Calculated properties

At the r2SCAN+U level, CaMnO₄Se [R-3, No. 148] shows a net magnetization of 0.0 Bohr magnetons per atom. According to HSEsol, Cs₂Pd₃Se₄ [Fmmm, No. 69] has an E_form of -0.9 eV/atom. At the r2SCAN meta-GGA level, Hf₃N₆W [Ia-3, No. 206] shows a net magnetization of 0.0 Bohr magnetons per atom. At the r2SCAN+rVV10 level, NbS₃V [P2₁/m, No. 11] shows an E_form of -1.3 eV/atom. According to r2SCAN+U, FeLiMnO₃ [Cm, No. 8] has a volumetric mass density of 3.92 g/cc and an E_hull (compound itself excluded from the hull) of 32 meV per atom. According to r2SCAN meta-GGA, Cs3TeO4I [P3m1] has a net magnetization of 0.0 Bohr magnetons per atom. According to r2SCAN+U+rVV10, SnVF4 [P21/c] has a largest atomic magnetic moment of 2.26 μ_B, a saturation magnetisation μ_0M_s of 0.00 T and an E(lowest non-FM order) − E(FM) of -6 meV per magnetic atom. At the r2SCAN+rVV10 level, SnTe3 [P-3m1] shows a net magnetization of 0.0 Bohr magnetons per atom.